Computed values

DFT (PBEsol) run on Au2InSb3 in Imm2 finished: volume = 27.3 Å³ per atom